formula; space group; case; method; remark; theoretical direct band gap [eV]
monoclinic TiMoS4; Cm, monoclinic; ultrathin sheet, 2 layers; HSE06+D3(BJ); -; 0.382
antifluorite dilithium oxide; -; (110) slab, 4.9 Å film; GW (G0W0@PBE); doubtful; 5.858
orthorhombic ScAgSe2; P212121, orthorhombic; (100) slab, 6.0 Å film; HISS+SOC; -; 2.471
MgCd4Se5; Cm; (010) surface, 4.3 Å film; HSE06 hybrid DFT; -; 2.978
SnGeSeTe; Cc; (010) surface, 12.6 Å film; HISS; -; 0.963
SrSbO2Cl; P21/m; (010) surface, 8.3 Å film; DFT-LDA; -; 3.144
LaTlSeTe; R3m; (11-20) surface, 6.7 Å film; DFT-LDA; -; 1.247
trigonal SrCa2N2; P-3m1, trigonal; -; HSE06 hybrid DFT; -; 2.933
monoclinic yttrium zirconate; C2/m, monoclinic; (010) slab, 4.7 Å film; HSE06 hybrid DFT; -; 4.576
trigonal Hg2Zn2S3Te; P3m1, trigonal; (11-20) slab, 4.0 Å film; HSE06 hybrid DFT; -; 2.924
orthorhombic Rb2Pd3S4; Fddd, orthorhombic; (010) slab, 5.4 Å film; r2SCAN meta-GGA; -; 0.190
Ba4AsBr5; Immm; (100) surface, 9.7 Å film; HSE03; -; 1.530